first intermediate in the aqueous oxidation of the Si-Si bond of Si(OH)3-Si(SiH3)(GeH3)2 (a cluster model of SiGe) by peracetic acid, 3 further explicit waters, etchant at 1 mol/L, multistep oxidation; at this point: adduct by ωB97M-V/SMD//B3LYP-D4 -> Si–Si(leaving group) Wiberg bond index 0.79, IAO atomic charge at the Si centre 1.55 e, IAO charge q(Si) of the leaving atom -0.16 e
initial TS of Si–Si bond oxidation in Si(SiH3)F2–SiH3 (silicon cluster model) by H2O2 in aqueous solution, 2 further explicit waters, etchant at 1 mol/L, multistep oxidation; at this point: Si-O forms and H transfer by ωB97M-V/SMD//B3LYP-D4 -> Si–Si(leaving group) Wiberg bond index 0.91, IAO atomic charge at the Si centre 1.14 e, IAO charge q(Si) of the leaving atom 0.32 e, forming-bond Si–O Wiberg index 0.40
second transition state in the aqueous cleavage of the Si-Si bond of Si(SiH3)2F-SiH3 (a cluster model of silicon) by OH⁻ with N(CH3)4⁺, 3 further explicit waters, etchant at 1 mol/L, its parts already together, associative path; at this point: Si-Si breaks and H transfer by ωB97M-V/SMD//B3LYP-D4 -> Si–Si(leaving group) Wiberg bond index 0.07, IAO atomic charge at the Si centre 1.10 e, IAO charge q(Si) of the leaving atom -0.28 e